DFT results

| Formula | Symmetry | observed | Theory | Remark | Heat of formation [eV atom⁻¹] |
|---|---|---|---|---|---|
| ordered SnS1.8Se0.2 | P3m1 | - | PBE | doubtful: it includes the strain energy of another functional's geometry | -0.29 |
| FeNi | R-3m | - | PW91 | - | -0.01 |
| LiFeSi2 | Cmcm | - | LDA | - | -0.23 |
| KTlAl2F8 | Cmmm | - | PET-MAD-S 1.6 (machine-learned potential) | - | -3.47 |
| Zn2SSe | Cm | - | PBEsol | - | -0.73 |
| ZnSiN2 | P3m1 | - | PBE | - | -0.65 |
| LaLuF6 | P2/m | - | PBE | doubtful: it includes the strain energy of another functional's geometry | -3.98 |
| InGaAlAs3 | P6_3mc | - | r2SCAN | - | -0.45 |
| Rh6PtNi | P-6m2 | - | MACE-MPA-0 (machine-learned potential) | - | 0.04 |
| BiSb | P2/m | - | PBE+D4 | - | 0.01 |
| HoV6Pb4Si2 | P6/mmm | - | PBE | - | -0.10 |
| Cd2Au2O5 | P-3m1 | - | SevenNet-0 (machine-learned potential) | doubtful: it includes the strain energy of another functional's geometry | -0.31 |
| rock-salt CaO | Fm-3m | formation enthalpy = -635.09 kJ/mol | SevenNet-l3i5 (machine-learned potential) | - | -2.96 |
| LiC | P6_3/mmc | Li2C2 (orthorhombic, Immm): formation enthalpy = -59.5 kJ/mol, or -0.154 eV/atom (298.15 K) | WC | doubtful: it includes the strain energy of another functional's geometry | 2.09 |
| TiGeSiO6 | P2 | - | SevenNet-l3i5 (machine-learned potential) | - | -2.46 |
| ordered W0.5Mo1.5N | Imm2 | - | LAK | - | -0.22 |
| PdSeS | Pca2_1 | - | PBEsol | doubtful: it includes the strain energy of another functional's geometry | -0.29 |
| SrPbSe2 | R-3m | - | LDA | - | -1.41 |
| beta-LiAl | - | formation enthalpy = -13 kcal/mol (298 K) | LDA | - | -0.21 |
| Ru4SiPd | P-6m2 | - | r2SCAN | doubtful: it includes the strain energy of another functional's geometry | 0.17 |
| Fe2CoNi | Pmma | - | SevenNet-l3i5 (machine-learned potential) | - | -0.09 |
| MnPdNiGe | F-43m | - | PBE | - | -0.23 |
| Zr4Fe2In5 | P2/m | - | PBE | - | -0.29 |
| Rb2EuBe2F8 | R-3m | - | PBE+U | - | -3.57 |
| ordered GeZr0.5Ti0.5O3 | I4mm | - | r2SCAN | - | -2.39 |
| CdSnO3 | R32 | - | SevenNet-0 (machine-learned potential) | - | -1.43 |
| GeBi2Sb2Te7 | P3m1 | - | LDA | doubtful: it includes the strain energy of another functional's geometry | -0.16 |
| NaAg2BiTe4 | I-42m | - | PBEsol | - | -0.09 |
| AuAlH4 | Cmmm | - | SevenNet-0 (machine-learned potential) | doubtful: it includes the strain energy of another functional's geometry | 0.15 |
| CaNb2Se6 | P42/mnm | - | PBE | - | -0.81 |
| Ti2GaB | P63/mmc | - | r2SCAN | - | -0.47 |
| ordered MgS0.6Se0.4 | R3m | - | MACE-MPA-0 (machine-learned potential) | - | -1.35 |